First-principles data

compound	system	functional	Sn–N_LG distance (LG: leaving group) [Å]	Sn–O distance to the incoming group [Å]	bond angle between the newly attached and departing groups [degrees]
intermediate in the aqueous cleavage of the Sn-N bond of SnF3-NHSn(OH)3 (a cluster model of the oxidised surface of a nitride of Sn) by HF with H3O⁺	3 further explicit waters, etchant at 1 mol/L, its parts already together, a path on which the metal first binds the new group; at this point: with the bond whole and a new group other than water on the metal	B3LYP-D4/C-PCM	2.175	2.143	96